First-principles data

Within DFT (PBEsol), MgLa2S4 [Fd-3m, cubic] is found to have a volume of 27 Å³ per atom.
PdPtTe2 [P-3m1, trigonal] was studied in PET-OMat-S (machine-learned potential), where its formation energy equals -0.3 eV per atom.